First-principles data

formula & case & theory & remark & result \\
\hline
the reaction Ru(CH2CHCHCH)(PhEt)* → Ru(PhEt)* + CH2CHCHCH* on Ru(0001) & PhEt: ethylbenzene & harmonic transition-state theory on optB88-vdW//rev-vdW-DF2 & the same calculation in rev-vdW-DF2 missed its lab check on barriers & log10 of the forward rate constant in s⁻¹ (200 °C) 11.3; log10 of the forward rate constant in s⁻¹ (300 °C) 11.6; log10 of the forward rate constant in s⁻¹ (400 °C) 11.8; log10 of the backward rate constant in s⁻¹ (300 °C, per site at unit coverages) 8.5 \\
bond scission of adsorbed MoI2 that gives MoI* and I* on molybdenum (110) & - & harmonic transition-state theory on r2SCAN+rVV10//rev-vdW-DF2 & the same calculation in rev-vdW-DF2 missed its lab check on barriers; a bond is so stretched that an adsorbate may be little more than its pieces & log10 of the forward rate constant in s⁻¹ (200 °C) 7.7; log10 of the forward rate constant in s⁻¹ (300 °C) 8.4; log10 of the forward rate constant in s⁻¹ (400 °C) 9.0 \\